Simulation summary

We ran DFT-r2SCAN on Ge on Al's site in rhombohedral LaAlO3 (R-3c) and found that its shortest Ge–O bond length, q = +1 is 1.89 Å and its Δr(Ge) from the lattice site, q = +1 is 0.00 Å.